{"compound": "amorphous SiO2 with 4.1 OH per nm²", "system": "reaction [C5H13O2Si]* + Mo(CO)6 → [C5H13O2Si]Mo(CO)5* + CO at a full inhibitor layer of trimethoxy(propyl)silane (bound by Si(nPr)(OMe)3 + H* → SiC5H13O2* + CH4O; 2.8 per nm²), less one molecule per cell,, 1.45 nm² cell, gas at 10 Pa", "method": "transition-state theory on optB88-vdW//r²SCAN+rVV10", "remark": "not checked against measurements; one patch of a glass that a learned potential made; the slab has a lower form; with estimated vibrations", "decadic logarithm of the rate coefficient in s⁻¹ for reaction out of the adsorbed state at 250 °C": -3.6}
{"compound": "Si(100)-(2×1) with two H per dimer, one on each dimer atom", "system": "reaction AcOH → C2H4O2* (in which the surface's Si-Si bond parts; AcOH = acetic acid), 1.18 nm² cell, gas at 10 Pa", "method": "transition-state theory on rev-vdW-DF2//r²SCAN+rVV10", "remark": "this method missed its lab check on sticking probabilities; with estimated vibrations", "decadic logarithm of the rate coefficient in s⁻¹ for reaction out of the adsorbed state at 250 °C": -2.4}
{"compound": "a-Al₂O₃ slab with 7.2 surface OH per nm²", "system": "reaction HfCpCl3 → Hf(C5H5)Cl2* + Cl* (with one of the surface's OH pulled off it and onto the Hf in the product's settled form; HfCpCl3 = trichloro(cyclopentadienyl)hafnium), 1.11 nm² cell, gas at 10 Pa", "method": "transition-state theory on HSE06-D3(BJ)//r²SCAN+rVV10", "remark": "r2SCAN+rVV10 missed its lab check on sticking probabilities; includes a surface proton's move; one patch of a glass that a learned potential made; other bonds change too; the saddle may be that of another motion; the slab has a lower form", "decadic logarithm of the rate coefficient in s⁻¹ for reaction out of the adsorbed state at 250 °C": 2.6}
{"compound": "β-Si₃N₄(0001) surface terminated with 6.0 OH nm⁻² and 6.0 NH nm⁻²", "system": "reaction N-H* + Hf(NO3)4 → N-Hf(NO3)3* + HNO3, 1.50 nm² cell, gas at 10 Pa", "method": "transition-state theory on rev-vdW-DF2//r²SCAN+rVV10", "remark": "this method missed its lab check on sticking probabilities; includes a surface proton's move; other bonds change too; the slab has a lower form; with estimated vibrations", "decadic logarithm of the rate coefficient in s⁻¹ for reaction out of the adsorbed state at 250 °C": -7.6}
{"compound": "a-HfO₂ slab with 6.7 surface OH per nm²", "system": "reaction C3H9Si* + H2O → C3H10OSi + H* at a full inhibitor layer of methoxytrimethylsilane (bound by SiMe3(OMe) + H* → SiC3H9* + CH4O; 2.5 per nm²), 1.19 nm² cell, gas at 10 Pa", "method": "transition-state theory on rev-vdW-DF2//r²SCAN+rVV10", "remark": "r2SCAN+rVV10 missed its lab check on layers' densities and losses; one patch of a glass that a learned potential made; with estimated vibrations", "decadic logarithm of the rate coefficient in s⁻¹ for reaction out of the adsorbed state at 250 °C": -6.7}
{"compound": "bare Ru(0001)", "system": "reaction [C6H17N2Si]* + Hf(NMe2)4 → NMe2* + [C6H17N2Si]Hf(NMe2)3* (Hf(NMe2)4 = tetrakis(dimethylamido)hafnium) at a full inhibitor layer of bis(dimethylamino)dimethylsilane (bound by SiMe2(NMe2)2 → SiC6H17N2* + ½ H2; 1.9 per nm²), 1.57 nm² cell, gas at 10 Pa", "method": "transition-state theory on optB88-vdW//r²SCAN+rVV10", "remark": "not checked against measurements; from a constrained structure, not a true saddle; with estimated vibrations", "decadic logarithm of the rate coefficient in s⁻¹ for reaction out of the adsorbed state at 250 °C": -15.6}
{"compound": "clean TiN(100)", "system": "reaction [C6H6N]* + Zr(NMe2)4 → NMe2* + [C6H6N]Zr(NMe2)3 (Zr(NMe2)4 = tetrakis(dimethylamido)zirconium) at a full inhibitor layer of aniline (bound by aniline → C6H6N* + ½ H2; 4.5 per nm²), 1.78 nm² cell, gas at 10 Pa", "method": "transition-state theory on rev-vdW-DF2//r²SCAN+rVV10", "remark": "not checked against measurements; from a constrained structure, not a true saddle; its electronic state is in doubt; with estimated vibrations", "decadic logarithm of the rate coefficient in s⁻¹ for reaction out of the adsorbed state at 250 °C": -34.3}
{"compound": "bare W(110) surface", "system": "reaction HexSH → C6H13S* + H* (by C-H scission; HexSH = hexanethiol), 1.13 nm² cell, gas at 10 Pa", "method": "transition-state theory on rev-vdW-DF2//r²SCAN+rVV10", "remark": "this method missed its lab check on sticking probabilities; with estimated vibrations", "decadic logarithm of the rate coefficient in s⁻¹ for reaction out of the adsorbed state at 250 °C": 7.0}
{"compound": "a-TiO₂ slab with 4.1 surface OH per nm²", "system": "reaction MoCl5 → MoCl4* + Cl* at a full inhibitor layer of aniline (bound by aniline + OH* → C6H6N* + H2O; 2.7 per nm²), less one molecule per cell,, 1.46 nm² cell, gas at 10 Pa", "method": "transition-state theory on optB88-vdW//r²SCAN+rVV10", "remark": "not checked against measurements; one patch of a glass that a learned potential made; with estimated vibrations", "decadic logarithm of the rate coefficient in s⁻¹ for reaction out of the adsorbed state at 400 °C": 5.0}
{"compound": "hydroxylated m-ZrO₂(1̄11) with 4.5 bridging OH/nm²", "system": "reaction butanal → C4H7O* + H* (as an enolate), 1.33 nm² cell, gas at 10 Pa", "method": "transition-state theory on optB88-vdW//r²SCAN+rVV10", "remark": "r2SCAN+rVV10 missed its lab check on sticking probabilities; includes a rearrangement of the surface; with estimated vibrations", "decadic logarithm of the rate coefficient in s⁻¹ for reaction out of the adsorbed state at 250 °C": 6.9}
{"compound": "bare Mo(110) surface", "system": "reaction [C5H7O2]* + Mo(PhEt)2 → [C5H7O2]Mo(PhEt)* + PhEt (Mo(PhEt)2 = bis(ethylbenzene)molybdenum) at a full inhibitor layer of acetylacetone (enol) (bound by Hacac → C5H7O2* + ½ H2; 3.3 per nm²), less one molecule per cell,, 1.54 nm² cell, gas at 10 Pa", "method": "transition-state theory on rev-vdW-DF2//r²SCAN+rVV10", "remark": "not checked against measurements; an upper limit; from a constrained structure, not a true saddle; with estimated vibrations", "decadic logarithm of the rate coefficient in s⁻¹ for reaction out of the adsorbed state at 250 °C": -5.0}
{"compound": "amorphous Ta2O5 with 4.7 OH per nm²", "system": "reaction C4H12NSi* + H2O → C4H13NOSi + H* at a full inhibitor layer of bis(dimethylamino)dimethylsilane (bound by SiMe2(NMe2)2 + H* → SiC4H12N* + C2H7N; 3.1 per nm²), 1.27 nm² cell, gas at 10 Pa", "method": "transition-state theory on rev-vdW-DF2//r²SCAN+rVV10", "remark": "r2SCAN+rVV10 missed its lab check on layers' densities and losses; a higher saddle may lie on the way; one patch of a glass that a learned potential made; the slab has a lower form; with estimated vibrations", "decadic logarithm of the rate coefficient in s⁻¹ for reaction out of the adsorbed state at 250 °C": -2.8}
{"compound": "bare TiSi₂(001) in the C54 phase", "system": "reaction [C5H7O2]* + Ru(tmm)(CO)3 → [C5H7O2]Ru(tmm)(CO)2* + CO (Ru(tmm)(CO)3 = tricarbonyl(trimethylenemethane)ruthenium) at a full inhibitor layer of acetylacetone (enol) (bound by Hacac → C5H7O2* + H*; 2.6 per nm²), less one molecule per cell,, 1.57 nm² cell, gas at 10 Pa", "method": "transition-state theory on rev-vdW-DF2//r²SCAN+rVV10", "remark": "not checked against measurements; an upper limit; from a constrained structure, not a true saddle; the slab has a lower form; the top may be a constrained point on the way into the layer; with estimated vibrations", "decadic logarithm of the rate coefficient in s⁻¹ for reaction out of the adsorbed state at 250 °C": -4.8}
{"compound": "Si0.5Ge0.5(100)-(2×1), with one H on each dimer atom", "system": "reaction Si-H* + PCl3 → Si-Cl* + PHCl2, 1.22 nm² cell, gas at 10 Pa", "method": "transition-state theory on rev-vdW-DF2//r²SCAN+rVV10", "remark": "this method missed its lab check on sticking probabilities; one random arrangement of the alloy; the saddle covers only part of the step; with estimated vibrations", "decadic logarithm of the rate coefficient in s⁻¹ for reaction out of the adsorbed state at 250 °C": 0.9}
{"compound": "amorphous MoO3 with 4.1 OH per nm² (a model of molybdenum's native oxide)", "system": "reaction O-H* + Mo(NtBu)2(NMe2)2 → O-Mo(NtBu)(NHtBu)(NMe2)2* (Mo(NtBu)2(NMe2)2 = bis(tert-butylimido)bis(dimethylamido)molybdenum), 1.46 nm² cell, gas at 10 Pa", "method": "transition-state theory on optB88-vdW//r²SCAN+rVV10", "remark": "r2SCAN+rVV10 missed its lab check on sticking probabilities; a lower path may exist; an electron probably moves on adsorption; its electronic state is in doubt; one patch of a glass that a learned potential made; the adsorbed molecule is an ion; with estimated vibrations", "decadic logarithm of the rate coefficient in s⁻¹ for reaction out of the adsorbed state at 250 °C": 5.6}
{"compound": "amorphous WO3 with 4.1 OH per nm² (a model of tungsten's native oxide)", "system": "reaction O-[C5H13O2Si]* + Hf(NMe2)4 → O-Hf(NMe2)3* + [C5H13O2Si]NMe2 (Hf(NMe2)4 = tetrakis(dimethylamido)hafnium) at a full inhibitor layer of trimethoxy(propyl)silane (bound by Si(nPr)(OMe)3 + H* → SiC5H13O2* + CH4O; 2.0 per nm²), 1.46 nm² cell, gas at 10 Pa", "method": "transition-state theory on rev-vdW-DF2//r²SCAN+rVV10", "remark": "not checked against measurements; from a constrained structure, not a true saddle; its electronic state is in doubt; one patch of a glass that a learned potential made; with estimated vibrations", "decadic logarithm of the rate coefficient in s⁻¹ for reaction out of the adsorbed state at 250 °C": -9.0}